At the r2SCAN with HSE06 band edges level, substitutional Re on the Hf site in ZrHfO₄ (Cmmm, orthorhombic) (using elemental reference phases for the atomic chemical potentials) (remark: not checked against measurements) shows a formation energy with Fermi level in mid gap of 7.20 eV and a most stable charge with Fermi level in mid gap of 0.00 e.

At the r2SCAN with HSE06 band edges level, S on As's site in InAl3As4 (P-43m) (an ordered alloy, with the pure elements as reservoirs) (remark: not checked against measurements) shows a formation energy with Fermi level in mid gap of -0.41 eV and a most stable charge with Fermi level in mid gap of 1 e.